Simulation summary

monoclinic Zr2TiPdSi4 (space group Pm, no. 6), Ga replacing Si (site 2 of 4), 25% Ga
functional: DFT (PBE)
density of states within about 0.4 eV of the Fermi level: 0.566 states/eV per atom

Zn2CdHg3Te6 (space group Cm)
functional: Stillinger-Weber (force field)
bulk modulus: 46 GPa

hafnium titanate (HfTiO4), slab model of the (100) surface, about 12 Å thick (on the ordered crystal's own axes), with Se for the outermost O
functional: DFT (PBEsol)
calculated band gap: 1.3 eV

triclinic Mg3ZnGe2Si2N8 (space group P1, no. 1)
functional: DFT (PBE)
hole mass (harmonic mean over directions): 1.361 m_e
energy of mixing from Mg2GeSiN4 and Zn2GeSiN4 in the Pc structure: -4.081 meV/atom

trigonal NbMo3S7Se (space group P3m1, no. 156), neutral S vacancy (site 3 of 7), 36-atom cell
functional: PBE+D3(BJ)
density of states within about 0.4 eV of the Fermi level: 0.248 states/eV per atom

monoclinic CdZnCl4 (space group C2/m, no. 12), freestanding sheet, 1 layer
functional: MACE-MPA-0+D3(BJ) (machine-learned potential)
formation energy: -1.2 eV/atom

tetragonal Ba2ZrPbO6 (space group I4/m, no. 87), N replacing O (4-fold site), 8.33% N
functional: hybrid DFT (HSE06)
calculated widest gap near the Fermi level: 2.010 eV
calculated gap between filled and empty levels: 2.010 eV
net spin moment of the cell: 1 μB
largest spin moment on one atom: 0.590 μB

ZrTiO4 (space group P2/c), (001) surface, 10.3 Å film
functional: DFT (LDA)
remark: doubtful: it includes the strain energy of another functional's geometry
surface energy: 1.4 J/m2

rhombohedral MgZn4S5 (space group R3m, no. 160)
functional: DFT (r2SCAN)
formation energy: -1.1 eV/atom

gamma-phosphorus(V) nitride(100) surface (space group Imm2, no. 44), 3.9 Å film
functional: LAK
electron affinity: 5.0 eV

monoclinic Bi4Sb4TeSe11 (space group Pm, no. 6)
functional: PBE+D3(BJ)
density: 6.964 g/cm³
mean distance to the nearest neighbour: 2.872 Å
lattice constant a: 7.111 Å
lattice constant b: 4.104 Å
lattice constant c: 19.10 Å
β of the conventional cell: 97.18 °

monoclinic CsAlS2 (space group C2/c, no. 15)
functional: SevenNet-l3i5 (machine-learned potential)
formation energy: -1.4 eV/atom